Simulation summary

| Crystal | Method | Remark | Result |
|---|---|---|---|
| gas-phase reaction BHI2 → BI2 + H | optB88-vdW//PBE0-D3(BJ) | not checked against measurements | ΔH_r(T = 298 K) 411.8 kJ mol⁻¹ |
| gas-phase reaction Pt(CH2CHCH2)2 → Pt(CH2CHCH2) + CH2CHCH2 | PBE0-D3(BJ) | not checked against measurements | ΔH_r(T = 298 K) 389.0 kJ mol⁻¹; ΔrS at 298 K, 1 bar 218 J/(mol K) |
| gas-phase addition Ta((CH3)3CN)(N(CH3)2)3 + BH3 → TaH(BH2NC(CH3)3)(N(CH3)2)3 | PBE0-D3(BJ)//ωB97X-D3(BJ) | not checked against measurements | ΔH_r(T = 298 K) -134.9 kJ mol⁻¹ |
| gas-phase insertion MoH2Cp2 + SiCl2 → MoH(SiHCl2)Cp2 | ωB97M-V//ωB97X-D3(BJ) | this method missed its lab check on transition metals' reaction enthalpies | ΔH_r(T = 298 K) -211.0 kJ mol⁻¹; Δ_rG(100 °C, 1 bar) -144.6 kJ mol⁻¹; Δ_rG(200 °C, 1 bar) -126.3 kJ mol⁻¹; Δ_rG(300 °C, 1 bar) -108.0 kJ mol⁻¹; Δ_rG(400 °C, 1 bar) -89.7 kJ mol⁻¹ |